DFT results

* Ga2AlAsSb2 (P2), Ge_Sb (site 3 of 3), 1 in 8: MACE-MPA-0 (machine-learned potential) energy of substitution 0.44 eV
* WPt6In (P4/mmm), Ga_In, 1 in 4: GGA-PBEsol energy of substitution -0.10 eV
* stannite Cu2HgGeS4, Se_Cu, 1 in 8: HSE (remark: doubtful: it includes the strain energy of another functional's geometry) energy of substitution 3.11 eV
* Ta2CrS5Se (Cm), P_Se, 1 in 4: r²SCAN (remark: doubtful: it includes the strain energy of another functional's geometry) energy of substitution 1.47 eV
* CuZn2AlTe4 (I-42m), In_Al, 1 in 5: SOGGA (remark: doubtful: it includes the strain energy of another functional's geometry) energy of substitution 0.26 eV
* kotulskite (PdTe), Se_Pd, 1 in 16: SevenNet-0 (machine-learned potential) energy of substitution 1.07 eV
* BaSrRhGe (R3m), Ca substituting for Sr, 1 in 7: GGA-PBEsol energy of substitution -0.02 eV
* Ba2YB2O6Cl (P21/m), La_Y, 1 in 4: GGA-PBEsol energy of substitution 0.63 eV
* MoP (P3m1), Nb_Mo, 1 in 18: r2SCAN+SOC (remark: doubtful: it includes the strain energy of another functional's geometry) energy of substitution -0.65 eV
* Zr4PtGa (I422), Y_Zr, 1 in 16: r2SCAN+SOC (remark: doubtful: it includes the strain energy of another functional's geometry) energy of substitution 0.43 eV
* SrCu2O3 (Cmmm), Sc substituting for Cu, 1 in 12: PET-OMAD-S (machine-learned potential) energy of substitution -5.77 eV
* V2AlC MAX phase (P63/mmc), Mn substituting for V, 1 in 16: MACE-MPA-0 (machine-learned potential) energy of substitution 0.88 eV
* HgZnSe2 (I-42d), In substituting for Zn, 1 in 8: r²SCAN energy of substitution 0.83 eV
* ordered In0.75Ga0.25As (Pmm2), Al_In (site 2 of 2), 1 in 12: optB88-vdW (remark: doubtful: it includes the strain energy of another functional's geometry) energy of substitution -0.74 eV
* Ga6P5As (P31m), N substituting for P (site 1 of 2), 1 in 15: PET-MAD-S 1.6 (machine-learned potential) energy of substitution 1.12 eV
* FeRh2Pt9 (P4/mmm), Zn_Fe, 1 in 4: MACE-MPA-0 (machine-learned potential) energy of substitution -0.48 eV
* Sb2SeTe2 (P-1), Br_Se (6-fold site), 1 in 6: OFR2 (remark: doubtful: it includes the strain energy of another functional's geometry) energy of substitution 0.04 eV
* SrV3O7 (Pmmn), Cl_O (2-fold site), 1 in 28: HSE energy of substitution 2.01 eV
* SrCuAs (P63/mmc), Zn_Cu, 1 in 8: PET-OMAD-S+D3(BJ) (machine-learned potential) energy of substitution 0.09 eV
* RuCo2Ni (Pmm2), Mn_Co (next to 6 Co, 2 Ni and 4 Ru), 1 in 16: GGA-PBEsol (remark: doubtful) energy of substitution -0.07 eV
* CaPd2PAs (I4mm), Sn substituting for As, 1 in 9: SevenNet-l3i5 (machine-learned potential) energy of substitution 0.39 eV
* β-InSe (P63/mmc), Mo_In, 1 in 16: r2SCAN+rVV10 (remark: doubtful: it includes the strain energy of another functional's geometry) energy of substitution 2.83 eV
* WPO5 (C2/c), S substituting for P, 1 in 4: r²SCAN energy of substitution 5.28 eV
* TiRhPtAu (I-4m2), Li_Au, 1 in 8: rMS-RPBEl (remark: doubtful: it includes the strain energy of another functional's geometry) energy of substitution -0.13 eV
* Ba3Mg4La (P4/mmm), Zr_La, 1 in 4: vdW-DF3-opt2 energy of substitution 0.93 eV
* Ruddlesden-Popper Ba2ZrO4 (I4/mmm), Ge substituting for O (next to 1 Zr), 1 in 20: TM (remark: doubtful: it includes the strain energy of another functional's geometry) energy of substitution 8.02 eV
* Sn4Ge2STe5 (P3m1), Sb_Te (site 5 of 5), 1 in 20: rev-vdW-DF2 (remark: doubtful: it includes the strain energy of another functional's geometry) energy of substitution 0.73 eV
* keatite (SiO2), Fe_Si (site 1 of 2), 1 in 12: GGA-PBEsol energy of substitution 6.37 eV
* In7GaSe5S3, Ge_In (site 1 of 7) in a sheet, 1 in 14: r2SCAN+D3(BJ)-ATM energy of substitution 1.88 eV
* Hf2TiInN (P4/mmm), W_Ti, 1 in 6: GGA-PBEsol energy of substitution 1.68 eV
* Ga6N2P3As (P3m1), Se_As, 1 in 4: BEEF-vdW (remark: doubtful: it includes the strain energy of another functional's geometry) energy of substitution -0.21 eV
* chalcopyrite AgInSe2, W_In, 1 in 8: r2SCAN+rVV10 (remark: doubtful: it includes the strain energy of another functional's geometry) energy of substitution 3.33 eV